DFT results

crystal; space group; case; method; remark; surface energy [J/m²]
Y2GeAs; Cmcm; (001) surface, 4.0 Å film; r2SCAN; -; 1.1
WAlLaO6; P312; (11-20) face, slab thickness = 10.1 Å; HISS+SOC; doubtful: it includes the strain energy of another functional's geometry; 1.2
NiSrSi3; I4mm; (100) face, slab thickness = 10.4 Å; PBEsol; -; 1.1
TaCu; P4/nmm; (101) surface, 10.4 Å film; r2SCAN+SOC; doubtful: it includes the strain energy of another functional's geometry; 2.5
marcasite-type nickel diselenide; -; (100) face, slab thickness = 7.3 Å; LDA; doubtful: it includes the strain energy of another functional's geometry; 1.0
AuSnBi2; Pmmn; (100) surface, 7.8 Å film; HSE06; doubtful: it includes the strain energy of another functional's geometry; 0.4
NbTa2; I4/mmm; (100) face, slab thickness = 6.6 Å; HISS+SOC; doubtful: it includes the strain energy of another functional's geometry; 2.9
MnNi2Cu; I4/mmm; (100) surface, 7.2 Å film; PET-OMat-S (machine-learned potential); -; 2.1
Ag3Te; P6_3/mmc; (0001) face, slab thickness = 7.1 Å; PET-MAD-S 1.6 (machine-learned potential); -; 0.6
Mn2Te3; P6_3/mcm; (10-11) face, slab thickness = 6.1 Å; PBEsol; -; 0.5
VAgCs2S4; Fddd; (010) face, slab thickness = 7.0 Å; PBEsol; -; 0.2
Ag2MgGeSe4; I-4; (100) face, slab thickness = 14.8 Å; PBEsol; -; 0.5
Hf4InC2Sb; P-6m2; (11-20) surface, 8.3 Å film; r2SCAN; -; 2.0
Co5Ir2; R-3m; (11-20) face, slab thickness = 3.9 Å; PBEsol; -; 2.9
Sn2Se3; Pnma; (001) surface, 7.1 Å film; PET-OMAD-S (machine-learned potential); -; 0.1
orthorhombic CV2; -; (001) face, slab thickness = 10.0 Å; r2SCAN+D3(BJ); -; 3.9
GeSc2Te4; I-4m2; (100) face, slab thickness = 11.6 Å; PBEsol; -; 0.3
GaInAuCa; Cmc2_1; (110) face, slab thickness = 12.5 Å; PET-OMat-S (machine-learned potential); -; 0.8
half-Heusler NiTiGe; F-43m; (110) face, slab thickness = 9.9 Å; MACE-MPA-0 (machine-learned potential); -; 1.8
Mg4CdTe5; R3m; (11-20) surface, 9.1 Å film; HSE06; -; 0.3
La4Bi2AsN2; C2/m; (010) surface, 6.2 Å film; PBEsol; -; 0.8
AlCu5; P-62m; (10-10) face, slab thickness = 3.8 Å; r2SCAN+D4; -; 2.1
Pt3YAs; I4mm; (100) face, slab thickness = 4.0 Å; MS-B86bl; doubtful: it includes the strain energy of another functional's geometry; 1.3
CuPdSc2; P4/mmm; (110) face, slab thickness = 4.6 Å; PBEsol; -; 1.3